GaAs, titanium in an interstitial position, net spin 2 μB at charge +2 and 3 μB at charge +1
functional: DD-r2SCAN
remark: from an extrapolated curve; such barriers missed their lab check, and real ones can be far lower
classical barrier to hole trapping by the defect in charge state +1, from configuration-coordinate curves: 0.36 eV

clean Nb(110), reaction Ti(NMe2)4 → Ti(NMe2)3* + NMe2* (dissociative adsorption), 1.23 nm² cell
functional: r2SCAN+rVV10
remark: not checked against measurements
overall reaction energy, from the separated reactants to the product: -2.67 eV
E(product, best site found) − E(separated reactants): -3.37 eV

MoN (space group Pnma, orthorhombic), sulfur in an interstitial position, most stable site, S taken from H2S with release of H2
functional: PBEsol on rescaled r2SCAN geometries
remark: not checked against measurements; the defect's cell may have distorted, which slightly raises its energy; the small cell strains the interstitial, raising its energy
heat of solution without zero-point correction: 4.35 eV
energy of dissolution (r2SCAN ZPVE included): 4.30 eV

amorphous In-Ga-Zn oxide (In:Ga:Zn = 3:1:1), O atom (neighbours Zn at 1.90 Å (which has 4 O), In at 2.15 Å (5 O), Zn at 2.17 Å (4 O), In at 2.20 Å (5 O); 2.13 Å from the defect) at an O vacancy holding one H (charge +1; as H on metal; the missing O was bonded to 2 In and 2 Zn; nearest metals Zn at 1.5 Å, In at 2.2 Å, In at 2.3 Å, Zn at 2.3 Å and Zn at 3.4 Å)
functional: LAK on r2SCAN geometries
remark: such values missed their lab check; a learned potential made the glass
NQCC C_Q for ¹⁷O: -1.47 MHz
electric-field-gradient (EFG) asymmetry η: 0.27

reaction AlCpI2* → AlI2* + (Cp)* on Al/Cu-terminated η2-CuAl(001) (axes b < c < a)
functional: harmonic transition-state theory on optB88-vdW//rev-vdW-DF2
remark: the same calculation in rev-vdW-DF2 missed its lab check on barriers
log10 of the backward rate constant in site⁻¹ s⁻¹ at 300 °C and unit coverages: 4.4
log10 of the reaction probability per incident gas molecule at 300 °C: 0.0

pristine GaN(10$\bar{1}$0), C atom (in C4H10AlO; bonded to 3 H and Al) of reacted AlMe2(OiPr) (split into C4H10AlO (on Ga and N) and CH3 (on Ga)), coverage 1.01 per nm²
functional: r2SCAN+rVV10
remark: other products may be lower
length of the shortest carbon–hydrogen bond: 1.09 angstrom
longest C-H bond distance: 1.10 angstrom
C–Al bond length: 1.95 angstrom
height relative to the topmost heavy atom of the surface before adsorption: 3.1 angstrom

antipolar Pbca HfO$_2$ (010) slab in vacuum (6 cation layers), indexed on a 10.0 × 5.2 × 5.0 Å cell, with 2 × (O replaced by NH) on each face per 50 Å² cell
functional: r2SCAN+rVV10
remark: not checked against measurements
mean d(M–N_4c) at the surface: 2.17 angstrom
mean Bader charge of 4-coordinate nitrogen at the surface: -1.72 e
mean d(M–NH$_2$) for surface NH$_2$ bonded to 2 cations: 2.24 angstrom
average Bader charge per surface NH$_2$ group with 2 cation neighbors: -0.59 e
mean d(M–O_2c) at the surface: 1.97 angstrom
mean Bader charge of 2-coordinate oxygen at the surface: -1.24 e

cubic BAs (space group F-43m), Sb on B's site, net spin 0 μB at charge +2 and 1 μB at charge +1
functional: HISS
remark: this method missed its lab check
charge-state transition level (+/2+) referenced to the VBM: 1.35 eV
charge-state transition level (+/2+) under the CBM: 0.80 eV

bixbyite Y$_2$O$_3$, calcium on the yttrium site complexed with germanium on the yttrium site, charge +1, spin 1/2, on the Y site with 6 O at a mean 2.28 Å and the Y site with 6 O at a mean 2.28 Å, about C1 symmetry, nucleus: O with 4 Y at 2.20 to 2.36 Å, 2.75 Å from the atom with the most spin
functional: DD-PBE0 on HSE06 geometries
¹⁷O hyperfine coupling (A$_{xx}$ + A$_{yy}$ + A$_{zz}$)/3: -13.3 MHz
anisotropic part b of the ¹⁷O hyperfine interaction (A∥ = a$_{iso}$ + 2b): -10.2 MHz
e²qQ/h for ¹⁷O: 0.91 MHz
site spin magnetisation (Voronoi-cell integration): 0.056 electrons

a-GeSe$_2$, one CH4 molecule, at one cell's bottleneck, centred 2.25 Å from the nearest atom of the undisturbed glass, closest contact H to Se 2.77 Å
functional: PBE0-D3(BJ) on r2SCAN+rVV10 geometries
remark: not checked against measurements; a learned potential made the glass
energy barrier for permeation from the gas phase to the highest saddle point on the most favourable path through the glass: 0.63 eV
diffusion energy barrier ΔE$_{diff}$ (top of the easiest pathway through the glass, with the lowest-energy site as zero): 0.96 eV

cyclo[CCCHCHCH]* → CCHCHCHC* on Ir(100)
functional: harmonic transition-state theory on r2SCAN+rVV10//rev-vdW-DF2
remark: the same calculation in rev-vdW-DF2 missed its lab check on barriers
200 °C forward rate constant, log10(k/s⁻¹): 3.5
300 °C forward rate constant, log10(k/s⁻¹): 5.4
400 °C forward rate constant, log10(k/s⁻¹): 6.8
log₁₀ of the backward rate constant k$_b$ (s⁻¹) at 300 °C: 0.7

SnCl$_3$(hfac)(g) → SnCl$_3$(g) + hfac(g), hfac: hexafluoroacetylacetonato
functional: B2GP-PLYP-D3(BJ)//ωB97X-D3(BJ)
remark: not checked against measurements
D_0: 3.21 eV

unsupported orthorhombic GeO$_2$(001) film (α-PbO$_2$ type, Pbcn, 6 cation layers), indexed on a 4.3 × 5.3 × 4.8 Å cell, 2×1 cell, with 2 HF taken up on each face per 46 Å² cell
functional: LDA on r2SCAN+rVV10 geometries
remark: not checked against measurements
surface energy σ (mean of both faces, relative to the crystal and free HF at 0 K): 0.3 J/m^2
formation energy from bulk rutile (P42/mnm) and free HF molecules at 0 K: 158.2 meV per cation
E$_{bulk}$(parent crystal) − E$_{bulk}$(rutile, P42/mnm): 91.3 meV per cation
adsorption energy per HF relative to the bare film (negative if favorable): -1.844 eV

AlN, germanium on the aluminum site complexed with germanium on the aluminum site, charge +1, spin 1/2, about Cs symmetry, nucleus: N with 3 Al at 1.87 to 1.91 Å and 1 Ge at 1.96 Å, 1.96 Å from the atom with the most spin
functional: HSE06
remark: this charge is never the stable one
N$_p$↑ − N$_p$↓ in the atom's PAW sphere: 0.077 electrons

Nb$_4$N$_3$ (space group I4/mmm, tetragonal), tantalum on the niobium site, the lowest of the inequivalent sites, rich limits set by the pure elements or spontaneous vacancies, ignoring other compounds
functional: PBEsol on r2SCAN geometries
remark: not checked against measurements
solution energy of Ta under Nb-rich conditions, relative to bulk Ta: 0.07 eV
solution energy of Ta under N-rich conditions, relative to bulk Ta: -1.97 eV

underdense amorphous InGaZnO$_4$ of density 5.53 g/cm³, H atom (neighbours Zn at 1.58 Å (which has 2 O), Zn at 1.88 Å (4 O); nearest O at 2.47 and 2.62 Å) at an O vacancy with one H 2.3 Å away (charge 0; as H on metal; the missing O was bonded to 1 Ga and 2 Zn; the metals nearest to the vacant site are Ga at 1.6 Å, Zn at 2.0 Å, Zn at 2.7 Å, Ga at 3.0 Å and Ga at 3.7 Å)
functional: HSE06 on r2SCAN geometries
remark: not checked against measurements; a learned potential made the glass; the structure isn't a minimum in HSE06; it may ionize in a larger cell; this form is never the stable one in HSE06
one-third of the trace of the ¹H hyperfine tensor: 199 MHz
¹H HFCC (smallest-magnitude principal component): 195 MHz
principal ¹H hyperfine coupling constant of intermediate magnitude: 197 MHz
¹H A-tensor principal value (largest by absolute value): 205 MHz

cubic ZnS, sulfur-on-zinc antisite defect, net spin 0 μB at charge +2 and 1 μB at charge +1
functional: HISS
remark: the spin is unsure; a lower electronic state was found; such values missed their lab check
E$_{em}$^vert (e⁻ capture, initial q = +2): 1.87 eV
E$_{abs}$ for hole photoemission to the valence band from q = +2 (vertical): 2.05 eV

reaction Ni(tmeda)Cl2* + H* → Ni(tmeda)Cl* + HCl* on Al/Ni-terminated NiAl(110) precovered with 11.0 H per nm², 1.64 nm² cell, tmeda: tetramethylethylenediamine
functional: harmonic transition-state theory on rev-vdW-DF2
remark: this method missed its lab check on clean surfaces' barriers; may be too fast, as any rise to the separated fragments isn't counted
base-10 logarithm of the per-site forward rate constant in s⁻¹ at 200 °C and unit coverages: 0.3
base-10 logarithm of the per-site forward rate constant in s⁻¹ at 300 °C and unit coverages: 2.6
base-10 logarithm of the per-site forward rate constant in s⁻¹ at 400 °C and unit coverages: 4.2

amorphous In-Ga oxide (In:Ga = 1:2), O atom (neighbours Ga at 1.86 Å (which has 4 O), Ga at 1.87 Å (4 O), In at 2.10 Å (4 O)), defect-free, quenched sample 7, 1 eV broadening, energy scale calibrated to ZnO's measured peak
functional: LAK with a full core hole on r2SCAN geometries
remark: not checked against measurements; a learned potential made the glass
O K-edge absorption cross section at the 1st of 3 peaks: 1.15 Mb
absolute height of the 2nd of 3 peaks in the oxygen K-edge absorption spectrum: 0.99 Mb
absolute height of the 3rd of 3 oxygen K-edge absorption peaks: 0.47 Mb

amorphous oxide of Ga and Zn in the atomic ratio 1:2, O atom (neighbours Ga at 1.82 Å (which has 4 O), Ga at 1.89 Å (4 O), Ga at 1.91 Å (4 O); 2.5 Å from the defect) at an O vacancy (charge +2; the missing O was bonded to 2 Ga and 2 Zn; nearest metals Zn at 2.1 Å, Ga at 2.2 Å, Ga at 2.5 Å, Zn at 2.6 Å and Zn at 3.1 Å)
functional: r2SCAN with a full core hole
remark: such values missed their lab check; a learned potential made the glass; includes a lasting rearrangement of the glass
change in oxygen K-edge X-ray absorption onset energy from that of the same atom without the defect: 0.21 eV
O K-edge XANES centroid shift (same atom, with defect minus without): -0.05 eV

a free-standing (001) film of 6 cation layers cut from tetragonal (P42/nmc) Hf0.5Zr0.5O2, indexed on a 3.6 × 3.6 × 5.2 Å cell, Hf and Zr in alternate planes, with 4 H2O taken up on each face per 26 Å² cell
functional: LDA on r2SCAN+rVV10 geometries
remark: not checked against measurements; it may have no barrier to the lower form; only metastable
total energy referenced to the bulk monoclinic (P21/c) crystal and isolated H$_2$O molecules at T = 0 K: -385.5 meV per cation

gaseous BCl2(NHtBu), name: (tert-butylamino)dichloroborane
functional: CCSD(T)//ωB97X-D3(BJ)
remark: not checked against measurements; the ion is at best metastable; a dipole-bound anion wouldn't show in this basis
adiabatic electron affinity: -0.59 eV

SiF$_3$N(CH$_3$)$_2$* → N(CH$_3$)$_2$* + SiF$_3$* on the Mo/Si-terminated tetragonal MoSi$_2$(110) surface
functional: harmonic transition-state theory on optB88-vdW//rev-vdW-DF2
remark: the same calculation in rev-vdW-DF2 missed its lab check on barriers; DFT didn't follow the whole path
200 °C forward rate constant, log10(k/s⁻¹): 7.6
300 °C forward rate constant, log10(k/s⁻¹): 8.4
400 °C forward rate constant, log10(k/s⁻¹): 8.9
log10 of the backward rate constant in site⁻¹ s⁻¹ at 300 °C and unit coverages: 1.9
log10 of the reaction probability per incident gas molecule at 300 °C: -2.9

[Cd(C$_2$H$_8$N$_2$)$_2$(H$_2$O)$_2$]²⁺(aq), distorted octahedral, singlet, ligand bound by 4 amine N; ligand, in any protonation state: ethylenediamine
functional: B3LYP-D4/C-PCM with no outer waters
shortest Cd–amine N bond distance: 2.336 angstrom
longest bond from Cd to a ligand amine N: 2.370 angstrom
length of the Cd–O(aqua) bond: 2.503 angstrom

alpha-quartz SiO$_2$, fluorine on the oxygen site complexed with zirconium on the silicon site, in its lowest form at each charge
functional: HSE06
remark: not checked against measurements
relaxation volume of the defect with charge +1, electron chemical potential at the VBM: 8.7 Å^3
charge-state +1 relaxation volume, Fermi level pinned to the conduction band edge: 25.5 Å^3
formation energy shift per percent of tensile biaxial (001) strain, q = +1, at E$_F$ = E$_V$: -34 meV/%
strain derivative of the defect formation energy for uniaxial stress along [100] (tensile strain positive), charge state +1, E$_F$ at the VBM, minimum over defect orientations: -57 meV/%
max ∂E$_{form}$/∂ε for [100] uniaxial stress, tension positive, maximum taken over orientations, charge state q = +1, ε$_F$ = VBM: 35 meV/%

diamond cubic Si (space group Fd-3m), Al on Si's site next to Au on Si's site, in its lowest form at each charge
functional: r²SCAN
minimum principal component of the elastic dipole tensor, charge state -1, Fermi level at the valence band maximum (positive for expansion): -4.7 eV
elastic dipole tensor, middle principal component, q = -1, E$_F$ at VBM, positive if the defect expands the lattice: 4.4 eV
most positive principal value of the elastic dipole tensor for charge state -1, Fermi level pinned at the VBM (positive for an expansive defect): 12.5 eV

beta-Ga$_2$O$_3$, tin on the gallium site complexed with an oxygen interstitial, charge 0, spin 1/2, on the Ga site with 6 O at a mean 2.00 Å, about C1 symmetry, nucleus: O with 2 Ga at 2.01 to 2.22 Å, 2 O at 2.11 to 2.15 Å and 1 Sn at 2.20 Å, part of the defect and with the most spin
functional: HSE06
remark: this charge is never the stable one
N$_p$↑ − N$_p$↓ in the atom's PAW sphere: 0.580 electrons

hcp Ru (11$\bar{2}$4)[1$\bar{1}$00] symmetric tilt grain boundary containing Cr, most stable site, one solute atom per 0.65 nm²
functional: r²SCAN
distance from the Cr solute to the nearest Ru atom: 2.26 angstrom
Bader charge on the Cr solute atom: 0.81 e
Hirshfeld spin moment of the Cr solute: 1.34 μ_B
Voronoi volume V$_V$ of solute Cr: 13.5 Å^3

reaction Sc(Me-amd)Cp2* → Sc(CH3NC(CH3)NCH2)Cp2* + H* on Al/Sc-terminated Al3Sc(111) precovered with 6.9 CH3 per nm², 2.03 nm² cell, Me-amd: N,N'-dimethylacetamidinate
functional: harmonic transition-state theory on RPBE//rev-vdW-DF2
remark: may be too fast, as any rise to the separated fragments isn't counted
log10 of the reactive sticking coefficient at 300 °C, neglecting site blocking by the layer: -29.1

surface reaction CH$_3$CH(CH$_2$)N_ads → CH$_3$CH(CH)N_ads + H_ads on CoSi$_2$(110), Co/Si termination
functional: r2SCAN+rVV10//rev-vdW-DF2
remark: not checked against measurements
reaction energy with each species adsorbed separately: 0.04 eV

the reaction AlH(CH3)2* → AlH(CH3)* + CH3* on Al-terminated θ-CuAl2(001) precovered with 6.8 I per nm², 1.46 nm² cell
functional: rev-vdW-DF2
remark: this method missed its lab check on clean surfaces' barriers; the surface itself rearranges; it binds differently on the clean surface
transition-state energy relative to that on the clean surface, both referenced to the gas phase: 1.21 eV

charge-compensated La/Si co-doped polar orthorhombic HfO$_2$ (Pca2_1) with La on 12.5% and Si on 6.25% of cation sites and vacancies on 3.12% of O sites, stress-free, one quasi-random Hf26La4Si2O62 cell
functional: GGA-PBEsol
remark: not checked against measurements
unit-cell parameter a: 5.253 angstrom
b lattice parameter: 5.104 angstrom
cell parameter c: 5.121 angstrom